Calculations on hexagonal C(0001)/rhombohedral LiTaO3(11-20) with r2SCAN+rVV10 yield a shortest distance across of 2.93 Å and an interface dipole of -0.38 eV.
Calculations on trigonal TiSe2(0001)/tetragonal FePt(101) with r2SCAN+rVV10 yield a work of separation of 1.23 J/m², a shortest distance across of 2.49 Å and a contact potential of 0.60 eV.
Calculations on rhombohedral Ni3S2(10-11) deposited on cubic SiC2N4(100) with r2SCAN+rVV10 with HSE06 band edges (remark: this method failed a lab check: a barrier's change between two metals on one substrate) yield an electron barrier of 3.70 eV and a hole barrier of 1.86 eV.
Calculations on Pb solute in Ti at 600 K with DFT-r2SCAN yield a free energy of segregation to grain boundaries of -0.359 eV, a segregation energy at the deepest site of -0.486 eV and a volume added per dissolved atom of 6.013 Å³.
With r2SCAN+rVV10 with HSE06 band edges, we obtain for the cubic GaP(110)/cubic ZnTe(110) interface a valence offset (film less substrate) of -0.12 eV and a conduction offset (film less substrate) of 0.06 eV.
Calculations on the tetragonal ZnSnP2(110)/cubic Ge(110) interface with DFT-HSE06 (remark: not checked against measurements) yield a valence offset (film less substrate) of -0.85 eV and a conduction offset (film less substrate) of 0.15 eV.
Calculations on the interface of Ge with AlAsP (P fraction 0.5) grown on Ge(110) with HSE06+SOC (remark: this method failed a lab check: barrier for electrons) yield an electron barrier from the first layer into the second of -0.146 eV.
With r2SCAN+rVV10, we obtain for tetragonal Ba2Nb5O9(001)/cubic CoSi(100) a work of separation of 2.08 J/m², a shortest distance across of 1.86 Å and a contact potential of -1.02 eV.
Calculations on the interface of InGaP (In fraction 0.6875) with MgS0.5625Se0.375Te0.0625 grown on In0.6875Ga0.3125P(110) with HSE06+SOC yield a hole barrier from the first layer into the second of 1.287 eV, a calculated first layer's gap of 1.636 eV and a calculated second layer's gap of 3.501 eV.
With r2SCAN+rVV10 with HSE06 band edges, we obtain for Pmc21 AlInN2(010) [wurtzite (10-10)] on R-3m AgScO2(0001) a valence offset (film less substrate) of -0.56 eV and a conduction offset (film less substrate) of -1.57 eV.
With HSE06+SOC, we obtain for the interface of InPSb (Sb fraction 0.625) with InGaSb (In fraction 0.5625) grown on InAs0.375Sb0.625(001) a hole barrier from the first layer into the second of -0.178 eV and a calculated second layer's gap of 0.145 eV.
With r2SCAN with HSE06 band edges, we obtain for the a-HfSiO4/Ir3Mo interface (remark: a learned potential made the glass; doubtful) a hole barrier of 4.152 eV.